Simulation summary

Formula  Symmetry  System  Functional  Largest shift of a host atom [Å]
In2SeS  P-3m1  neutral In interstitial, 32-atom cell  PBE+D3(BJ)  0.374